| crystal | system | functional | remark | IR intensity per cell with the field normal to the surface [km/mol] |
|---|---|---|---|---|
| alpha-cristobalite SiO2 (101) surface carrying 4.9 × 10¹⁴ single silanols/cm² | band of the Si-O stretch of O bonded to Hf and Si (mixed with the Hf-O stretch of O bonded to Hf and Si; motion of the slab's own bonds; one mode per cell) at the reacting site after the step O-Hf(C5H5)(NMe2)2* → O-HfH(C5H5)(NMe2)* + MeN=CH2 (earlier: HfCp(NMe2)3 binds at O-H and loses NMe2 as HNMe2), 1.6 nm² surface cell | rev-vdW-DF2 | not checked against measurements; the product may have lower forms | 400 |
| H/Si(100)-(2×1) at 1 ML coverage (one H on each dimerized Si) | band of the C-H stretch of CH bonded to two C and Ru (5 modes per cell) at the reacting site after the step Si-H* + RuCp2 → Si-Ru(C5H5)* + CpH, 1.2 nm² surface cell | r²SCAN+rVV10 | not checked against measurements; this method's intensities are noisy on Si and Ge, and weak ones by twofold or more; the product may have lower forms | 0.7 |
| β-Si3N4(0001) surface terminated with 6.0 NH2 and 6.0 NH per nm² | band of the umbrella of CH3 bonded to C (one mode per cell) at the reacting site after the step N-H* + Si(nPr)Cl3 → N-Si(nPr)Cl2* + HCl, 1.5 nm² surface cell | r²SCAN+rVV10 | not checked against measurements; the product may have lower forms | 2.5 |
| bare monoclinic HfO2(-111) | band of the rock of CH3 bonded to N (mixed with the antisymmetric N-C stretch of CH3 bonded to N; skeletal bend at Hf bonded to N and six O; the 3rd highest in wavenumber of 3 such; one mode per cell) at the reacting site after the step SiMe3(NMe2) → SiMe3* + NMe2*, 1.3 nm² cell | rev-vdW-DF2 | not checked against measurements; the product may have lower forms | 1.0 |
| Ru(0001), with a quarter layer of O in hcp hollows (2×2) | band of the antisymmetric Ru-O stretch of O bonded to three Ru (8 modes per cell), 1.0 nm² cell | r²SCAN+rVV10 | not checked against measurements | 0.0 |
| hydroxylated (0001) surface of α-Al2O3 at a bridging OH coverage of 15.3 nm⁻² | band of the O-H stretch of hydrogen-bonded OH bonded to two Al (the lower in wavenumber of 2 such; one mode per cell) at the reacting site after the step O-H* + MoCl5 → O-MoCl4* + HCl, 1.4 nm² surface cell | PBEsol | not checked against measurements; the product may have lower forms | 1.5 |
| OH/H-terminated Ge(100)-(2×1) (one of each per dimer, all OH on the same side of the dimer row) | band of the Hf-O stretch of O bonded to Ge and Hf (mixed with the Ge-O stretch of O bonded to Ge and Hf; one mode per cell) at the reacting site after the step O-H* + HfCl4 → O-HfCl3* + HCl, 1.3 nm² surface cell | r²SCAN+rVV10 | not checked against measurements; this method's intensities are noisy on Si and Ge, and weak ones by twofold or more; the product may have lower forms | 140 |
| Si0.5Ge0.5(100)-(2×1):H (one H bonded to each dimer atom) | band of the Si-H stretch of SiH bonded to two Ge and Si (one mode per cell) at the reacting site before the step Si-H* + MoO2Cl2 → Si-MoO2Cl* + HCl, 1.2 nm² surface cell | PBEsol | not checked against measurements; one random arrangement of the alloy | 15 |
| (10-10) face of AlN whose topmost Al atoms each carry one NH2 and whose topmost N atoms each carry one H | band of the bend of NH bonded to three Al (the higher in wavenumber of 2 such; 2 modes per cell) at the reacting site before the step N-H* + SiMe3(NMe2) → N-SiMe3* + HNMe2, 0.9 nm² surface cell | r²SCAN+rVV10 | not checked against measurements | 0.0 |
| OH-covered monoclinic ZrO2(-111) (2.3 terminal OH nm⁻², 2.3 bridging OH nm⁻², 2.3 H2O nm⁻²) | band of the O-H stretch of hydrogen-bonded OH bonded to two Zr (3 modes per cell), 1.3 nm² surface cell | r²SCAN+rVV10 | not checked against measurements | 43 |